First-principles data

Q: What does PET-MAD-S 1.6 (machine-learned potential) give for ordered Ga<sub>0.5</sub>Al<sub>0.5</sub>Sb [Cm] (+2.4% biaxial strain in the (001) plane)?
A: The E<sub>strain</sub> is 9.480 meV atom⁻¹ and the mean in-plane stress σ<sub>∥</sub> (positive = tensile) is 2.154 GPa.

Task: estimate the DFT (r2SCAN) result for Sn2Ge3Si3 [Pm] (+2.4% biaxial strain in the (001) plane).
Answer: E<sub>strain</sub> 12.97 meV atom⁻¹ and mean in-plane stress σ<sub>∥</sub> (positive = tensile) 3.359 GPa

Task: estimate the SevenNet-0 (machine-learned potential) result for ordered Hf<sub>0.25</sub>Zr<sub>0.75</sub>O<sub>2</sub> [P-4m2] (+0.8% biaxial strain in the (110) plane).
Answer: E<sub>strain</sub> 1.497 meV atom⁻¹ and mean in-plane stress σ<sub>∥</sub> (positive = tensile) 2.541 GPa

Task: estimate the EAM (force field) result for WTi [Cmmm] (+3.6% uniaxial strain along [001], other dimensions held).
Answer: E<sub>strain</sub> 19.86 meV atom⁻¹ and uniaxial stress (tension positive) 10.11 GPa

Task: estimate the DFT (PBEsol) result for a two-dimensional structure of ordered In<sub>0.5</sub>Ga<sub>0.5</sub>Se (+3.2% uniaxial strain along a shortest lattice vector).
Answer: E<sub>strain</sub> 5.809 meV atom⁻¹ and σ<sub>2D</sub> (uniaxial, tensile positive) 1.648 N/m

Q: What does Tersoff (force field) give for ordered Ge<sub>0.375</sub>Si<sub>0.625</sub> [Amm2] (+2% biaxial strain in the (100) plane)?
A: The E<sub>strain</sub> is 9.695 meV atom⁻¹ and the mean in-plane stress σ<sub>∥</sub> (positive = tensile) is 3.594 GPa.

Task: estimate the DFT (PBE) result for Al<sub>5</sub>Ni<sub>2</sub> [I4/mmm] (+1.2% uniaxial strain along [110]) (remark: doubtful).
Answer: E<sub>strain</sub> 0.755 meV atom⁻¹

Q: What does DFT (PBEsol) give for ordered Hf<sub>0.5</sub>Ti<sub>0.5</sub>O<sub>2</sub> [I-4m2] (-2.4% biaxial strain in the (001) plane)?
A: The E<sub>strain</sub> is 12.94 meV atom⁻¹ and the mean in-plane stress σ<sub>∥</sub> (positive = tensile) is -6.662 GPa.

Q: What does PET-OMAD-S (machine-learned potential) give for Zn<sub>2</sub>CdMg<sub>2</sub>O<sub>5</sub> [R3m] (-1.5% uniaxial strain along [0001])?
A: The E<sub>strain</sub> is 1.468 meV atom⁻¹ and the uniaxial stress (tension positive) is -2.404 GPa.

Task: estimate the CHGNet 0.3.0 (machine-learned potential) result for Al<sub>2</sub>GaLuO<sub>6</sub> [R3] (+2.4% biaxial strain in the (10-10) plane, other dimensions held).
Answer: E<sub>strain</sub> 12.45 meV atom⁻¹ and mean in-plane stress σ<sub>∥</sub> (positive = tensile) 6.991 GPa

Task: estimate the DFT (r2SCAN) result for Bi3SbSe3Te3 [Cm] (+2% biaxial strain in the (001) plane).
Answer: E<sub>strain</sub> 3.200 meV atom⁻¹ and mean in-plane stress σ<sub>∥</sub> (positive = tensile) 0.785 GPa

Task: estimate the MACE-MPA-0 (machine-learned potential) result for orthorhombic platinum silicide (+1.5% uniaxial strain along [100], other dimensions held).
Answer: E<sub>strain</sub> 2.831 meV atom⁻¹ and uniaxial stress (tension positive) 3.867 GPa